Simulation summary

Calculations on RaThBr₆ (radium thorium bromide) (No. 148) with r2SCAN yield a total magnetic moment per atom of 0.00 μ_B/atom.
Calculations on RbKMg2F6 (Fm-3m) with HSE06 yield a total magnetic moment per atom of 0.00 μ_B/atom.
Calculations on γ-AlO₂H (No. 36) with PBE0 yield a total magnetic moment per atom of 0.00 μ_B/atom.
Calculations on HgHfF₆ (mercury hafnium fluoride) (No. 174) with r2SCAN yield a total magnetic moment per atom of 0.00 μ_B/atom.
Calculations on MnTaO₄ (manganese tantalum oxide) (No. 13) with PBE yield a total magnetic moment per atom of 0.00 μ_B/atom.
With r2SCAN+rVV10, we obtain for NaOH·3H2O (P63) a total magnetic moment per atom of 0.00 μ_B/atom.
With r2SCAN, we obtain for Na3Sn2NbN4 (P-3m1) a total magnetic moment per atom of 0.00 μ_B/atom.
With r2SCAN+U, we obtain for V5F18 (C2/m) (remark: the magnetic order is undecided) a total magnetic moment per atom of 0.22 μ_B/atom.